Simulation summary

orthorhombic YSeCl (Pmmn, #59)
functional: r2SCAN+D4
lowest optical phonon frequency ω_opt(Γ): 69 cm-1
max. Gamma-point phonon frequency (incl. LO/TO splitting): 281 cm-1

rhombohedral NiSi4 (R3m, #160)
functional: PBEsol
lowest optical phonon frequency ω_opt(Γ): 31 cm-1
highest Γ-point phonon frequency without LO–TO splitting: 500 cm-1
rms vibrational wavenumber: 300 cm-1